Computed values

When an interstitial hydrogen atom in titanium disilicide (Cmcm) (energetically most favorable site, gaseous H2 as the H reservoir) is calculated with r2SCAN+rVV10 on rescaled r2SCAN geometries (remark: not checked against measurements), the energy of solution ΔE_sol (ZPE not included) is 1.10 eV and the energy of solution corrected for zero-point vibrations using r2SCAN frequencies is 1.16 eV.
We ran r2SCAN+rVV10 on r2SCAN geometries on an La atom inserted into amorphous SiO2 (total charge +2, E_F halfway between the band edges, sample mean over cells with the metal at each cell's lowest-energy site) (remark: not checked against measurements; a learned potential made the glass; charge or spin leaves the guest in some cells) and found that its dissolution energy relative to bulk La is -1.03 eV and its solution energy referenced to the isolated La atom is -5.24 eV.
When an extra Zn atom in hydrogenated amorphous silicon carbonitride (SiCN:H) with 39% H (charge +2, Fermi level at mid-gap, mean over cells' lowest sites) is calculated with DD-PBE0 on r2SCAN geometries (remark: not checked against measurements; the glass is a bond-switching model; the glass settled further in some cells), the solution energy referenced to the isolated Zn atom is 1.58 eV.
We ran RPBE on rescaled r2SCAN geometries on F trapped at a vacancy of N in tantalum heminitride (P-31m) (lowest-energy N site, F coordinated by 4 Ta and 2 N, vacancy formation energy included, F referenced to F2 gas and N to the pure element) (remark: not checked against measurements) and found that its energy of solution ΔE_sol (ZPE not included) is 2.07 eV and its energy of solution corrected for zero-point vibrations using r2SCAN frequencies is 2.13 eV.
We ran PBEsol on rescaled r2SCAN geometries on N trapped at a vacancy of Al in nickel monoaluminide (Pm-3m) (N coordinated by 2 Ni and 3 Al, one Ni displaced from its own site onto the Al sublattice, vacancy formation energy included, N referenced to N2 gas and removed Al to elemental Al) (remark: not checked against measurements) and found that its energy of solution ΔE_sol (ZPE not included) is 2.41 eV and its energy of solution corrected for zero-point vibrations using r2SCAN frequencies is 2.44 eV.
When one H2 molecule in hydrogenated amorphous silicon (a-Si:H) containing 10% hydrogen (H12Si108 supercell) (most favorable site in one cell, center to nearest glass atom 2.51 Å before insertion, shortest contact after insertion 2.24 Å for H–H) is calculated with r2SCAN+rVV10 (remark: not checked against measurements; a learned potential made the glass; bonds of the glass change), the solution energy E_sol (gas-phase reference, negative = bound) is 0.16 eV and the ZPE correction to the solution energy is 0.06 eV.
We ran r2SCAN meta-GGA on an interstitial hydrogen atom in rhodium aluminide (Pm-3m) (ground-state configuration, H adjacent to 2 Rh, H2 gas as the H reservoir) (remark: not checked against measurements) and found that its energy of solution ΔE_sol (ZPE not included) is 1.41 eV and its ZPE-corrected solution energy is 1.45 eV.
We ran r2SCAN+rVV10 on rescaled r2SCAN geometries on H trapped at a vacancy of C in vanadium(IV) carbide (Fm-3m) (H coordinated by 6 V, vacancy formation energy included, H referenced to H2 gas and removed C to elemental C) (remark: not checked against measurements; run without spin, though r2SCAN would give the crystal moments) and found that its energy of solution ΔE_sol (ZPE not included) is -0.63 eV and its energy of solution corrected for zero-point vibrations using r2SCAN frequencies is -0.63 eV.
When one NH3 molecule in SiO2 (amorphous, ordinary density, from bond switching) (lowest-energy site in one cell, centered 2.11 Å from the nearest atom of the pristine glass, shortest contact N–Si 1.90 Å) is calculated with PBE0-D3(BJ) on r2SCAN+rVV10 geometries (remark: not checked against measurements; the glass is a bond-switching model), the solution energy E_sol (gas-phase reference, negative = bound) is -0.97 eV.
When one He atom in vitreous Zr2Al2O7 (lowest-energy site in one cell, centered 2.55 Å from the nearest atom of the pristine glass, shortest contact He–O 2.57 Å) is calculated with PBE0-D3(BJ) on r2SCAN+rVV10 geometries (remark: not checked against measurements; a learned potential made the glass), the solution energy E_sol (gas-phase reference, negative = bound) is 0.10 eV.
When a molybdenum-for-silicon substitution in tungsten silicide (I4/mmm) (chemical potentials bounded by the elemental phases or spontaneous vacancy formation, competing compounds not considered) is calculated with optB86b-vdW on r2SCAN geometries (remark: not checked against measurements; may not be converged with the cell's size), the heat of solution of bulk molybdenum at the W-rich limit is 3.03 eV and the heat of solution of bulk molybdenum at the Si-rich limit is 3.49 eV.
When one Kr atom in organosilicate glass (SiCOH) with two methyl groups to three Si (modelled as Si27C18O45H54) (at one cell's lowest site, centred 2.64 Å from the nearest atom of the undisturbed glass, closest contact Kr to H 2.87 Å) is calculated with PBE0-D3(BJ) on r2SCAN+rVV10 geometries (remark: not checked against measurements; the glass is a bond-switching model), the solution energy E_sol (gas-phase reference, negative = bound) is -0.13 eV.
We ran PBEsol on r2SCAN geometries on a copper-for-niobium substitution in niobium subnitride (P-31m) (remark: not checked against measurements) and found that its solution energy of Cu relative to bulk Cu and bulk Nb is 2.71 eV.
We ran PBEsol on r2SCAN geometries on a manganese-for-nitrogen substitution in titanium(III) nitride (Fm-3m) (remark: not checked against measurements) and found that its solution energy of Mn relative to bulk Mn and N2 is 7.59 eV.
We ran PBEsol on r2SCAN geometries on a ruthenium-for-titanium substitution in TaTiN2 (I41/amd) (chemically ordered alloy) (remark: not checked against measurements) and found that its solution energy of Ru relative to bulk Ru and bulk Ti is 5.18 eV.
We ran optB86b-vdW on r2SCAN geometries on Co on N's site in V2N (P-31m) (the lowest of the inequivalent sites) (remark: not checked against measurements) and found that its solution energy of Co relative to bulk Co and N2 is 5.40 eV.
We ran r2SCAN+rVV10 on one CO2 molecule in a-C:H with 36 at.% H (modeled as C96H54) (lowest-energy site in one cell, centered 2.69 Å from the nearest atom of the pristine glass, shortest contact O–H 2.46 Å) (remark: not checked against measurements; the glass is a bond-switching model; for the intact gas, which may also react with the glass) and found that its solution energy E_sol (gas-phase reference, negative = bound) is -0.51 eV and its ZPE correction to the solution energy is 0.02 eV.
We ran r2SCAN meta-GGA on an Cu atom inserted into amorphous Hf2Si2O5N2 (total charge -1, E_F halfway between the band edges, sample mean over cells with the metal at each cell's lowest-energy site) (remark: not checked against measurements; a learned potential made the glass) and found that its dissolution energy relative to bulk Cu is 2.35 eV and its solution energy referenced to the isolated Cu atom is -1.55 eV.
When one H2 molecule in vitreous Si2N2O (lowest-energy site in one cell, centered 2.73 Å from the nearest atom of the pristine glass, shortest contact H–O 2.57 Å) is calculated with r2SCAN on r2SCAN+rVV10 geometries (remark: not checked against measurements; a learned potential made the glass), the solution energy E_sol (gas-phase reference, negative = bound) is 0.01 eV.
When an interstitial fluorine atom in tantalum(III) nitride (P-62m) (energetically preferred site, F with 4 Ta and 6 N neighbors, referenced to F2 gas) is calculated with r2SCAN meta-GGA (remark: not checked against measurements), the energy of solution ΔE_sol (ZPE not included) is -1.15 eV and the ZPE-corrected solution energy is -1.09 eV.
We ran DD-PBE0 on r2SCAN geometries on an interstitial La atom in fluorinated silicate glass (SiOF) containing 7% F (total charge +3, E_F halfway between the band edges, sample mean over cells with the metal at each cell's lowest-energy site) (remark: not checked against measurements; the glass is a bond-switching model) and found that its solution energy referenced to the isolated La atom is -5.43 eV.
We ran RPBE on rescaled r2SCAN geometries on C trapped at a vacancy in Ir (Fm-3m) (C next to 5 Ir, including the vacancy's formation, C taken from CH4 with release of H2) (remark: not checked against measurements) and found that its energy of solution ΔE_sol (ZPE not included) is 4.37 eV and its energy of solution corrected for zero-point vibrations using r2SCAN frequencies is 3.84 eV.
We ran PBEsol on r2SCAN geometries on an extra V atom in amorphous SiO2 (charge +2, Fermi level at mid-gap, mean over cells' lowest sites) (remark: not checked against measurements; a learned potential made the glass) and found that its dissolution energy relative to bulk V is 3.18 eV and its solution energy referenced to the isolated V atom is -2.79 eV.
We ran optB86b-vdW on r2SCAN geometries on a copper-for-boron substitution in titanium diboride (P6/mmm) (chemical potentials bounded by the elemental phases or spontaneous vacancy formation, competing compounds not considered) (remark: not checked against measurements; may not be converged with the cell's size) and found that its heat of solution of bulk copper at the Ti-rich limit is 1.97 eV and its heat of solution of bulk copper at the B-rich limit is 3.61 eV.
We ran PBE0-D3(BJ) on r2SCAN+rVV10 geometries on one H2 molecule in non-crystalline SiO2 with 1 mol of OH per 6 mol of Si (simulation cell Si36O75H6) (lowest-energy site in one cell, centered 2.94 Å from the nearest atom of the pristine glass, shortest contact H–O 2.71 Å) (remark: not checked against measurements; the glass is a bond-switching model) and found that its solution energy E_sol (gas-phase reference, negative = bound) is -0.13 eV.
When an La atom inserted into amorphous InGaZnO4 (total charge +3, E_F halfway between the band edges, sample mean over cells with the metal at each cell's lowest-energy site) is calculated with PBEsol on r2SCAN geometries (remark: not checked against measurements; a learned potential made the glass), the dissolution energy relative to bulk La is -7.98 eV and the solution energy referenced to the isolated La atom is -12.72 eV.
When one excess In atom in amorphous carbon hydrogenated to 36 at.% H (total charge +1, E_F halfway between the band edges, sample mean over cells with the metal at each cell's lowest-energy site) is calculated with PBEsol on r2SCAN geometries (remark: not checked against measurements; the glass is a bond-switching model), the dissolution energy relative to bulk In is 1.86 eV and the solution energy referenced to the isolated In atom is -0.87 eV.
We ran PBEsol on r2SCAN geometries on an aluminum-for-titanium substitution in TiRu (Pm-3m) (chemical potentials bounded by the elemental phases or spontaneous vacancy formation, competing compounds not considered) (remark: not checked against measurements) and found that its heat of solution of bulk aluminum at the Ru-rich limit is -1.89 eV and its heat of solution of bulk aluminum at the Ti-rich limit is -0.38 eV.
We ran HSE06 on r2SCAN geometries on an extra La atom in amorphous Si2N2O (charge +1, Fermi level at mid-gap, mean over cells' lowest sites) (remark: not checked against measurements; a learned potential made the glass; the guest binds to a flaw of the glass in some cells; the glass settled further in some cells) and found that its solution energy referenced to the isolated La atom is -6.62 eV.
When a ruthenium-for-carbon substitution in columbium carbide (Fm-3m) (chemical potentials bounded by the elemental phases or spontaneous vacancy formation, competing compounds not considered) is calculated with optB86b-vdW on r2SCAN geometries (remark: not checked against measurements), the heat of solution of bulk ruthenium at the Nb-rich limit is 4.74 eV and the heat of solution of bulk ruthenium at the C-rich limit is 4.87 eV.
We ran RPBE on r2SCAN geometries on a silver-for-titanium substitution in dititanium nitride (P42/mnm) (remark: not checked against measurements) and found that its solution energy of Ag relative to bulk Ag and bulk Ti is 3.98 eV.
When one N2 molecule in vitreous HfO2 (lowest-energy site in one cell, centered 1.79 Å from the nearest atom of the pristine glass, shortest contact N–O 2.26 Å) is calculated with r2SCAN+rVV10 (remark: not checked against measurements; a learned potential made the glass; bonds of the glass change; for the intact gas, which may also react with the glass), the solution energy E_sol (gas-phase reference, negative = bound) is 1.86 eV and the ZPE correction to the solution energy is 0.10 eV.